Simulation summary

formula; space group; functional; remark; net magnetic moment [μB/atom]
manganese tantalum molybdenum oxide (Mn₂TaMoO₆); P2₁/c, no. 14; r2SCAN+U; -; 0.70
lanthanum iodide (LaI₃); R-3, no. 148; r2SCAN+rVV10; -; 0.00
intermetallic VNi₃Al₂; P-3m1, no. 164; DFT-PBE; -; 0.00
iron nickel boride (Fe₃Ni₂₀B₆); Fm-3m, no. 225; DFT-r2SCAN; the magnetic order is undecided; 0.51